CCSD(T)//PBE0-D3(BJ) predicts that the gas-phase reaction Ta(SiMe3)F4 → TaF4 + SiMe3 (remark: not checked against measurements) has an enthalpy of bond dissociation at 298 K of 245.8 kJ mol⁻¹.

HSE06 predicts that N on O's site in amorphous Ga2O3 (at an O site originally bonded to Ga at 1.90 Å, Ga at 1.90 Å, Ga at 1.98 Å, Fermi level at the conduction band minimum, against ½N2 and ½O2) (remark: a learned potential made the glass; not checked against measurements, and a related check on crystals missed; a single hole may be bound too weakly; one site in one model) has a charged-state formation energy (q = 0) of 4.58 eV.

HSE06-D3(BJ)//r²SCAN+rVV10 gives MoO2Cl2 adsorbed on Si(100)-(2×1):H with one H per dimer atom (lateral cell area: 1.18 nm²) (remark: not checked against measurements; a lower, reacted state exists) a non-dissociative adsorption energy (negative if bound) of -0.64 eV.

r²SCAN + T-matrix and Boltzmann transport predicts that a Fe_i center in 4H-SiC [P63mc, hexagonal] (4H, q = +2, without phonon-carrier scattering, n_def = 1×10²⁰ cm⁻³) (remark: this method missed its lab check on dopants that give free carriers; the defect's scattering is probably a little low) has an average phonon-defect scattering rate at 2 THz due to force-constant changes only of 0.033 ns⁻¹, an average phonon-defect scattering rate at 3 THz due to force-constant changes only of 0.17 ns⁻¹, an average phonon-defect scattering rate at 4 THz due to force-constant changes only of 0.53 ns⁻¹, an average phonon-defect scattering rate at 6 THz due to force-constant changes only of 3.4 ns⁻¹, an average phonon-defect scattering rate at 8 THz due to force-constant changes only of 46 ns⁻¹ and an average phonon-defect scattering rate at 12 THz due to force-constant changes only of 99 ns⁻¹.

CCSD(T)//PBE0-D3(BJ) predicts that the gas-phase reaction CoCp(CO)(PH3) → CoCp(CO) + PH3 (remark: a large T1 diagnostic) has an enthalpy of bond dissociation at 298 K of 134.6 kJ mol⁻¹.

r2SCAN predicts that an In atom (with a share of the trapped electrons; neighbours O at 2.10, 2.10 and 2.13 Å; nearest metal Ga at 2.59 Å; 1.78 Å from the defect) at an O vacancy (charge 0; the missing O was bonded to 2 In and 1 Ga; nearest metals Ga at 1.5 Å, In at 1.8 Å, Zn at 3.2 Å, In at 3.3 Å and Zn at 3.4 Å) in amorphous In-Ga-Zn oxide (In:Ga:Zn = 5:1:6) (remark: not checked against measurements; a learned potential made the glass; includes a lasting rearrangement of the glass; with the core hole its sign may differ) has an In 1s BE shift (initial state only) vs. mean In BE of the defect-free film of -0.13 eV and a defect-induced initial-state shift in the In 1s binding energy of the same atom of -0.10 eV.

HSE06-D3(BJ)//r²SCAN+rVV10 with a CCSD(T) cluster correction gives the etch step (*O)3Si(CH3) + HF(g) + HF(g) → (*O)2SiF(CH3) + *OH + HF(g) (HF breaking the Si-O back bond, with a second HF as the proton's relay) on amorphous SiO2 with 4.1 Si-CH3 per nm² (at the Si that starts bonded to O at 1.62, O at 1.64, O at 1.67 and C at 1.85 Å, whose 1.62 Å bond breaks, 1.45 nm² cell) (remark: r2SCAN+rVV10 missed its lab check on barriers; may include the release of crowding strain; one patch of a glass that a learned potential made; one site of one small amorphous model) an E_a (from the adsorbed state) of 1.00 eV, a saddle-point energy relative to the separated-reactant asymptote of 0.24 eV and a backward barrier from the surface-bound products of 0.63 eV.

r2SCAN gives an O atom (bonded to 3 In and 1 Ga; 3.76 Å from the defect) at an O vacancy holding one H (charge +1; as H on metal; the missing O was bonded to 2 In and 2 Zn; nearest metals Zn at 1.8 Å, Zn at 1.9 Å, In at 2.0 Å, In at 2.6 Å and In at 3.7 Å) in amorphous In-Ga-Zn-O (In:Ga:Zn = 4:2:3) (remark: not checked against measurements; a learned potential made the glass; without the cell's charged background, about 0.2 eV higher per unit of positive charge; with the core hole its sign may differ) an O 1s BE shift (initial state only) vs. mean O BE of the defect-free film of 0.22 eV and a defect-induced initial-state shift in the O 1s binding energy of the same atom of 0.03 eV.